Zr<sub>5</sub>S<sub>2</sub> (C2/c), (001) face, 6.4 Å film by LDA => density of states within about 0.2 eV of the Fermi level 0.885 states/eV per atom
CaRh2GaSi (I4mm), (100) surface, 6.2 Å film by r2SCAN+D3(BJ) => density of states within about 0.2 eV of the Fermi level 0.648 states/eV per atom
Ta<sub>2</sub>Hf<sub>2</sub>CN<sub>3</sub> (P-3m1), (11-20) face, 4.6 Å film by HSE06 => work function 3.95 eV
Zn<sub>2</sub>PdTa (P4/mmm), (110) face, 4.1 Å film by MS-PBEl (remark: doubtful: the k-mesh, or the interpolation on it, may be too coarse) => work function 4.23 eV
GaPdO<sub>2</sub> (R-3m), (11-20) face, 4.4 Å film by vdW-DF3-opt2 => density of states within about 0.2 eV of the Fermi level 0.388 states/eV per atom
BiInTe<sub>2</sub> (R3m) by r2SCAN => mean electron mass 0.23 m_e
PdTa<sub>2</sub>S<sub>6</sub> (C2/m), iron-on-palladium substitution (FePd), 1 in 5 by BEEF-vdW (remark: doubtful: it includes the strain energy of another functional's geometry) => substitution energy 0.48 eV
NiCoFe<sub>3</sub>Mn (P4mm) by PBEsol (remark: doubtful) => bulk modulus 202 GPa
Na<sub>4</sub>TiO<sub>4</sub> (sodium orthotitanate) (P-1), neutral sodium vacancy (VNa) (site 2 of 4), 36-atom cell by r2SCAN => mean outward shift of the defect site's first shell of neighbours 0.250 Å, largest shift of a host atom 0.580 Å
Pt<sub>4</sub>Ni<sub>4</sub>Ru<sub>4</sub>Ti<sub>3</sub>Ta (Immm) by vdW-DF2 (remark: doubtful: it includes the strain energy of another functional's geometry) => energy of mixing from TaRuNiPt and TiRuNiPt in the Pmmm structure -2.415 meV/atom
Sn<sub>2</sub>PdMg<sub>2</sub>, (101) film, about 9 Å thick (on the ordered crystal's own axes) by PBEsol => density of states within about 0.2 eV of the Fermi level 0.220 states/eV per atom
FeBe<sub>12</sub> (I4/mmm), neutral iron-on-beryllium antisite defect (FeBe) (12-fold site), 52-atom cell, Be-rich by HSE06 (remark: doubtful: it includes the strain energy of another functional's geometry) => defect formation energy -3.46 eV
ordered LaNiAs<sub>0.5</sub>P<sub>0.5</sub> (P-6m2), (11-20) face, 6.1 Å film by r2SCAN => surface energy 1.33 J/m2
Cr8Rh (I4/mmm), (101) surface, 5.4 Å film by HISS => calculated band gap 0.00 eV
Hf3ZrN2 (C2/m), F substituting for N (next to 4 Hf and 2 Zr), 1 in 12 by r2SCAN+rVV10 => density of states within about 0.4 eV of the Fermi level 0.579 states/eV per atom
ordered HfTa<sub>1.5</sub>Nb<sub>0.5</sub>C<sub>3</sub> (P-1) by HSE06 => density of states within about 0.4 eV of the Fermi level 0.237 states/eV per atom
Ag<sub>2</sub>AuLa<sub>6</sub> (P-3m1) by PET-OMAD-S (machine-learned potential) (remark: without LO-TO splitting) => top optical phonon 101 cm-1
Bi<sub>2</sub>Pd<sub>6</sub>Sr<sub>3</sub>Sb (P-3m1), neutral palladium vacancy (VPd), 36-atom cell by r2SCAN+D3(BJ) => density of states within about 0.4 eV of the Fermi level 0.328 states/eV per atom
Ga<sub>5</sub>In<sub>2</sub>P<sub>2</sub>As<sub>5</sub> (Imm2), neutral indium vacancy (VIn) (next to 4 As), 28-atom cell, from the pure elements by r2SCAN+SOC (remark: doubtful: it includes the strain energy of another functional's geometry) => defect formation energy 3.50 eV
Ca3Ni3Ga8 (P-1), Si substituting for Ga (7-fold site), 1 in 16 by PBEsol => substitution energy 0.03 eV
tetragonal NbSrO<sub>3</sub>, neutral interstitial oxygen (O<sub>i</sub>), 30-atom cell by r2SCAN+rVV10 => density of states within about 0.4 eV of the Fermi level 0.229 states/eV per atom
AuPt<sub>2</sub>Sr<sub>6</sub> (P-31m), (11-20) face, 11.1 Å film by r2SCAN+SOC => work function 2.59 eV
Sn<sub>2</sub>Pd<sub>6</sub>Te (P-62m), silver-on-palladium substitution (AgPd) (13-fold site), 1 in 18 by r2SCAN+rVV10 => density of states within about 0.4 eV of the Fermi level 0.367 states/eV per atom
UOTe (uranium oxytelluride) (P4/nmm) by PBEsol+SOC (remark: doubtful) => density of states within about 0.4 eV of the Fermi level 1.665 states/eV per atom, largest spin moment on one atom 1.470 μB, largest orbital moment on one atom, in size 1.498 μB; vs measured: ordered moment 2 μB (PbFCl type, for U)
TiV2 (I4/mmm), (110) surface, 8.6 Å film by r2SCAN => mean distance to the nearest neighbour 2.446 Å, distance between the film's outermost nuclei 6.379 Å, shortest distance between two atoms 2.347 Å
CaCu2Al, (11-20) film, about 10 Å thick, with Ga for the outermost Al by PBEsol => work function 3.82 eV
Cu<sub>3</sub>W<sub>3</sub>MoYO<sub>12</sub> (R-3) by r2SCAN => density of states within about 0.4 eV of the Fermi level 0.288 states/eV per atom, energy of mixing from YW4Cu3O12 and YMo4Cu3O12 in the Im-3 structure -42.61 meV/atom
Sc2HfRu3 (P4/mmm), (101) surface, 12.1 Å film by MACE-MPA-0 (machine-learned potential) => surface energy 2.27 J/m2
La<sub>2</sub>Ca<sub>3</sub> (R-3m), (11-20) face, 3.7 Å film by HSE06 => calculated band gap 0.00 eV
HgCd<sub>2</sub>Te<sub>3</sub> (Imm2), (010) face, 20.7 Å film by HSE06 => calculated smallest direct gap 1.309 eV
Ga<sub>3</sub>Sr<sub>3</sub>N<sub>5</sub> (P-1), neutral strontium vacancy (VSr) (site 3 of 3), 44-atom cell by HSE12 => calculated widest gap near the Fermi level 1.600 eV, calculated gap between filled and empty levels 1.600 eV, net spin moment of the cell 2 μB, largest spin moment on one atom 0.691 μB
trigonal Pb3SSeTe (P3m1), neutral antisite Pb on the Te sublattice (Pb_{Te}) (site 1 of 2), 36-atom host supercell by LDA => net spin moment of the cell 0.009 μB, largest spin moment on one atom 0.002 μB